Calculated properties

1. clean Si(001)-2×1, with its top three layers of Ge, reaction Ge2H6(g) → GeH3* + GeH3* (dissociative adsorption; the two halves go to facing atoms of two dimer rows) at whichever two nearby dimer atoms give the lowest path (bare Ge and bare Ge), 2.36 nm² cell: r²SCAN+rVV10 newly formed Ge–Ge bond length in the product (shorter of two) 2.42 angstrom, maximum length of the two newly formed Ge-Ge bonds in the product state 2.42 angstrom